Calculated properties

the CH4/Cu(111) adsorption system was studied in r2SCAN+rVV10//rev-vdW-DF2 (remark: the same calculation in rev-vdW-DF2 missed its lab check on binding energies), where its harmonic free energy of adsorption at 10 Pa and 200 °C equals 0.63 eV, its harmonic free energy of adsorption at 10 Pa and 300 °C equals 0.78 eV and its harmonic free energy of adsorption at 10 Pa and 400 °C equals 0.93 eV.
Within r2SCAN+rVV10, the reaction O-H* + SiMe3Cl + MeNH2 → O-SiMe3* + MeNH2·HCl (first ligand exchange) on α-cristobalite SiO2(101) surface with a single-silanol density of 4.9 nm⁻² (A = 1.63 nm² per surface cell) is found to have a ΔZPE‡ (transition state minus adsorbed state) of 0.02 eV, a ZPE(TS) − ZPE(separated reactants) of 0.06 eV, a zero-point correction to the co-adsorption energy of both molecules before reaction of 0.04 eV and a ΔE_ZPE of the overall reaction, from separated reactants to separated products of -0.06 eV.
The reaction Hf(OtBu)4 → C16H35HfO4* + H* (by C-H scission; Hf(OtBu)4 = tetrakis(tert-butoxo)hafnium) at a full inhibitor layer of trimethoxy(propyl)silane (bound by Si(nPr)(OMe)3 → SiC6H15O3* + ½ H2; 1.9 per nm²) on bare ruthenium(0001) (A = 1.57 nm² per cell) was studied in r2SCAN+rVV10 (remark: not checked against measurements; the inhibitors move aside, over an unknown barrier), where its ΔE, separated reactants → adsorbed products equals -0.29 eV.
aqueous-phase silicon–nitrogen bond hydrolysis assisted by HF in silicon nitride modeled as the Si(NH2)3-N(SiH3)2 cluster (associative attack at 1 molar etchant, with 3 more water molecules included explicitly) was studied in LC-ωPBE-D3(BJ)/SMD//B3LYP-D4 (remark: this method missed its lab check; the change with temperature is unreliable; probably overstates the barrier, as another protonated group would leave first; ωB97M-V's Si-N barriers are far below those from measured etch rates), where its common logarithm of the transition-state theory (TST) rate per bond per second in 1 molar etchant at 80 °C equals -0.3.
Within PBEsol ΔSCF on HSE06 geometries, an O atom (bonded to 1 H at 0.98 Å and 1 Si at 1.60 Å with an angle of 122°; 3.2 Å from the defect's centre; 3.9 Å into the amorphous SiO2 from the interface) at a Si dangling bond (backed by three O) with added NH2 (charge 0; 2.7 Å into the amorphous SiO2 from the interface) in a stack of SiO2 on (001) silicon (remark: atoms' shifts narrowly missed their lab check; one small model of the interface) is found to have an O 1s binding energy shift relative to the average inside the defect-free amorphous SiO2 of -0.62 eV, an O 1s initial-state shift with respect to the average binding energy in the interior of the amorphous SiO2 without the defect of -0.72 eV and a final-state contribution to the O 1s core-level shift relative to the mean line inside defect-free amorphous SiO2 of 0.10 eV.
Within HSE06 on r2SCAN+rVV10 geometries, charge-compensated Mg-doped tetragonal Hf0.5Zr0.5O2 (P42/nmc) with Mg on 3.12% of cation sites and vacancies on 1.56% of O sites (relaxed lattice parameters and positions (zero stress), one Zr16Hf15MgO63 SQS, no configurational averaging) (remark: the same calculation in r2SCAN+rVV10 missed its lab check) is found to have a relative energy (polar Pca2_1 phase = 0) of 39.3 meV per formula unit.
the reaction (SiF3)2O(g) + e⁻ → SiF3O⁺(g) + SiF3(g) + 2e⁻ (parent molecule: hexafluorodisiloxane) was studied in r2SCAN-D4//ωB97X-D3(BJ) (remark: not checked against measurements), where its thermochemical threshold E_th(0 K) equals 18.76 eV.
The reaction Si-O + NH3 → Si-NH2 + H-O of one molecule with one Si-O bond in carbon-doped oxide (SiCOH) with two CH3 for every three Si (amorphous Si27C18O45H54 model) (scissile bond 1.63 Å, one site picked for low product energy, Si reaction center bound to 3 O and 1 C, departing O bound to 2 Si at 138° from the scissile bond) was studied in r2SCAN on r2SCAN+rVV10 geometries (remark: barely checked against measurements; the glass is a bond-switching model; probably about 0.2 eV too low, to judge by coupled cluster on molecules), where its TS energy (relative to the isolated molecule and bare glass) equals 1.21 eV and its reaction barrier measured from the molecule's most stable state beside the bond equals 0.67 eV.
Ni(CH3CH(CH3)NC(CH3)NC(CH3)CH3)/NiAl(110) (Al/Ni termination) was studied in RPBE//rev-vdW-DF2 (remark: the same calculation in rev-vdW-DF2 missed its lab check), where its formation energy (reference phases: Ni(s), CH4(g), NH3(g), H2(g)) equals 10.28 eV.
Within harmonic transition-state theory on r2SCAN+rVV10//rev-vdW-DF2, the surface reaction cyclo[CH2CH2CH2CHCHCH](ads) → chd(ads) + H(ads) on Co(0001) (chd: 1,3-cyclohexadiene) (remark: the same calculation in rev-vdW-DF2 missed its lab check on barriers) is found to have a base-10 logarithm of the forward reaction rate constant in s⁻¹ at 200 °C of 12.3, a base-10 logarithm of the forward reaction rate constant in s⁻¹ at 300 °C of 12.4, a base-10 logarithm of the forward reaction rate constant in s⁻¹ at 400 °C of 12.5 and a log10 of the reverse reaction rate per site in s⁻¹ at unit coverages and 300 °C of 9.1.
the aqueous equilibrium [PO3(OH)]²⁻ ⇌ [PO4]³⁻ + H⁺ was studied in ωB97M-V/C-PCM//B3LYP-D4 with no outer waters and a literature proton hydration energy (remark: the same calculation in ωB97M-V/SMD missed its lab check), where its pK_a at 25 °C equals 29.7.
Within HSE06 ΔSCF on r2SCAN+rVV10 geometries, a C atom (bonded to 2 H, C and Al; one of 3 alike) of intact adsorbed AlEt3 on a-Si3N4 with 4.3 NH2/nm² and 4.3 NH/nm² (adsorbate coverage of 0.86 per nm²) (remark: not checked against measurements; one small patch, and a learned potential made the glass; the surface is metastable, as it has a lower form) is found to have a ΔBE(C 1s) vs. C bonded to 2 H, C and Al in AlEt3(g) of -2.49 eV.
Within ωB97M-V/SMD//B3LYP-D4, the aqueous-phase attack of the OH⁻ ion that cleaves the Si–N bond of Si(NH2)3-NHSiH3 (a cluster representing silicon nitride) (associative attack at 1 molar etchant, with 3 more water molecules included explicitly) (remark: this method missed its lab check; ωB97M-V's Si-N barriers are far below those from measured etch rates) is found to have a ΔG‡ component at 25 °C from the electronic energy in vacuum of -38.2 kJ mol⁻¹, a continuum solvation term of the activation Gibbs energy ΔG‡ at 25 °C of 27.2 kJ mol⁻¹, a zero-point energy contribution to the Gibbs free energy of activation at 25 °C of 14.7 kJ mol⁻¹, a finite-temperature enthalpy correction to the Gibbs free energy barrier (without ZPVE) at 25 °C of -8.2 kJ mol⁻¹ and a −TΔS contribution to ΔG‡ at 25 °C of 71.4 kJ mol⁻¹.
MoO(PhEt) adsorbed on Mo(321) (PhEt: ethylbenzene) was studied in r2SCAN+rVV10//rev-vdW-DF2 (remark: the same calculation in rev-vdW-DF2 missed its lab check), where its formation energy (reference phases: Mo(s), CH4(g), H2O(g), H2(g)) equals 3.94 eV.
Fe incorporated on the Ge sublattice in α-quartz GeO2 (P3121) was studied in r2SCAN with HSE06 band edges (remark: less sure for a partly filled d or f shell; the carriers may be the host's own; a charge may not be stable; the host's gap may be too narrow; this method missed its lab check), where its (+2/+1) defect level above the top of the valence band equals 0.49 eV and its (+2/+1) defect level below the bottom of the conduction band equals 4.99 eV.
Within rev-vdW-DF2, CH3* on Ni-terminated δ-Ni2Si(100) (b < a < c) (in-plane cell area 1.05 nm²) (remark: not checked against measurements; the surface itself rearranges; at best metastable in rev-vdW-DF2; may be far too high, as forms that rebuild the surface were set aside) is found to have an average adsorption energy per adsorbate at a coverage of 12.4 nm⁻² (negative if bound) of -1.29 eV.
antipolar orthorhombic (Pbca) HfO2 with Sc on 3.12% of the cation sites and F on 1.56% of the anion sites (stress-free, one quasi-random Hf31ScO63F cell) was studied in r2SCAN+rVV10, where its cell volume normalized per cation site equals 32.89 Å^3.
A Ga atom (bonded to 5 O; to 4 O without the defect; 3.72 Å from the defect) at interstitial H (charge -1; as H on metal; nearest metals Zn at 1.6 Å, Ga at 2.2 Å, Ga at 2.4 Å, Ga at 2.9 Å and Ga at 3.0 Å) in amorphous Ga-Zn oxide (Ga:Zn = 1:1) was studied in LAK on r2SCAN geometries (remark: such values missed their lab check; a learned potential made the glass; usually not the lowest form at this charge), where its ⁷¹Ga quadrupole coupling C_Q (eQV_zz/h) equals -10.9 MHz.
interstitial oxygen in an amorphous Al2O3 stack between TiN(001) electrodes (2.0 Å from the outermost atomic plane of the electrode at interface 2, 8.6×10¹³ cm⁻²) was studied in DFT (PBEsol) (remark: one site in one model; includes a wider rearrangement of the stack; not checked against measurements), where its E_form (E_F = electrode Fermi level, μ referenced to molecular O2) equals -3.73 eV.
As_Si at the (111) intrinsic stacking fault in Si (Fd-3m) (q = 0, including its carrier, as in heavily doped material) was studied in HSE06 on r2SCAN geometries (VASP) (remark: not checked against measurements; the cell has little or no gap; may be wrong, to judge by measurements), where its segregation energy at the site closest to the fault plane (negative = bound) equals -0.044 eV.
A C atom (bonded to 2 F and 2 C; one of 4 alike) of intact adsorbed octafluorocyclobutane on bare alpha-Al2O3 (0001) (adsorbate coverage of 0.73 per nm²) was studied in PBEsol ΔSCF on r2SCAN+rVV10 geometries (remark: its lab check passed, but had no case like this; less sure, as electrons probably drifted into a level that the hole pulls down), where its binding energy E_b of the carbon 1s level with respect to the vacuum level of the surface without adsorbates (calibrated to one measured line) equals 296.83 eV.
dissociative ionization of gaseous CoCl2(AsH3) into CoCl(AsH3) + Cl⁺ + 2 e⁻ by electron impact was studied in r2SCAN-D4//ωB97X-D3(BJ) (remark: not checked against measurements), where its thermochemical threshold E_th(0 K) equals 16.59 eV.
gaseous SOI2⁻ (doublet, anion of: diiodooxosulfur) was studied in ωB97X-D3(BJ), where its harmonic vibrational frequency of mode 1 of 6 (ascending order) equals 75 cm-1, its harmonic vibrational frequency of mode 2 of 6 (ascending order) equals 79 cm-1, its harmonic vibrational frequency of mode 3 of 6 (ascending order) equals 120 cm-1, its harmonic vibrational frequency of mode 4 of 6 (ascending order) equals 131 cm-1, its harmonic vibrational frequency of mode 5 of 6 (ascending order) equals 318 cm-1 and its harmonic vibrational frequency of mode 6 of 6 (ascending order) equals 1195 cm-1.
zinc blende GaN co-doped with 8.33% Ca and 8.33% Ti on the cation sites (relaxed lattice parameters and positions (zero stress), one Ga40Ca4Ti4N48 SQS, no configurational averaging) was studied in r2SCAN meta-GGA (remark: not checked against measurements), where its unit-cell dimension a equals 4.567 Å.
Within r2SCAN meta-GGA, a Zn atom (bonded to 4 O; 3.24 Å from the defect) at interstitial H (charge -1; as a hydroxyl; nearest metals Zn at 2.4 Å, Zn at 2.5 Å, Ga at 2.5 Å, Zn at 2.9 Å and Zn at 3.1 Å) in amorphous InGaZnO4 (cooled at 270 K/ps) (remark: such values missed their lab check; a learned potential made the glass; metals trap two of the electrons, and in HSE06 such forms are almost never as stable as charge +1) is found to have a ⁶⁷Zn quadrupolar coupling constant C_Q of 17.6 MHz and a quadrupolar asymmetry of 0.61.
Within B3LYP-D4/C-PCM, the aqueous cleavage of the Si-H bond of Si(SiH3)(SnH3)(OH)-H (a cluster model of SiGeSn) by water (3 further explicit waters, in pure water, direct path with no adduct) (remark: this method missed its lab check) is found to have a ΔG(lower → upper point) at T = 25 °C using the barrier-determining pair from ωB97M-V of 118.8 kJ mol⁻¹.
Within RPBE, a vacancy of Si in MnP-type NiSi (Pnma) (remark: not checked against measurements) is found to have a relaxation volume of -4.2 Å^3, a strain derivative of the formation energy under tensile biaxial strain in the (001) plane of 138 meV/% and a formation energy change per unit tensile strain under [100] uniaxial stress of -16 meV/%.
Within r2SCAN meta-GGA, a Ga atom (bonded to 4 O; 3.42 Å from the defect) at an O vacancy holding one H (charge +1; as H on metal; the missing O was bonded to 1 In and 2 Ga; nearest metals Ga at 1.8 Å, In at 2.2 Å, Ga at 2.9 Å, Ga at 3.4 Å and Ga at 3.6 Å) in amorphous 2:3:1 indium-gallium-zinc oxide (remark: such values missed their lab check; a learned potential made the glass; includes a lasting rearrangement of the glass) is found to have a ⁷¹Ga quadrupole coupling C_Q (eQV_zz/h) of 12.0 MHz and a quadrupolar asymmetry of 0.74.
Rh(chd) adsorbed on Rh(211) (chd: 1,3-cyclohexadiene) was studied in rev-vdW-DF2, where its q_Bader(ads) equals -0.01 e, its ΔΦ_ads at an area of 1.07 nm² per adsorbate equals -0.81 eV and its highest-frequency harmonic mode of the adsorbate equals 3040 cm-1.
the product complex of the gas-phase ligand exchange Si(CH3)3(N(CH3)2) + Zn(C2H5)2 → Si(CH2CH3)(CH3)2(N(CH3)2) + Zn(C2H5)(CH3) (singlet) was studied in ωB97X-D3(BJ), where its ΔS(298 K, 1 bar) relative to separated reactants equals -198.9 J/(mol K), its nitrogen–zinc interatomic distance for the additional bond joining the reactants equals 2.30 Å, its Mayer bond order of the extra nitrogen–zinc bond connecting the two reactant fragments equals 0.19 and its Hirshfeld fragment charge (first reactant) equals -0.07 e.
Within r2SCAN+rVV10, one CH4 molecule in hydrogenated a-SiC containing 42 atom % H (Si40C44H60 supercell) (energetically preferred site in one glass model, centered 2.24 Å from the nearest atom of the unperturbed network, closest approach H–H at 2.03 Å) (remark: not checked against measurements; the glass is a bond-switching model) is found to have a solution energy (relative to the free gas, negative if bound) of 0.12 eV and a ZPE correction to E_sol of 0.10 eV.
Within ωB97M-V//r2SCAN+rVV10, the reaction Al(NMe3)2* + 3 F* → AlF3(NMe3)2(g) at the added Al atom (originally bonded to 5 F) on alpha-AlF3 (01-12) slab with one surplus AlF3 formula unit on the surface (surface area of 1.92 nm² per cell) (remark: not checked against measurements; a state may be metastable) is found to have a desorption energy (E_des) of the etch product of 2.59 eV.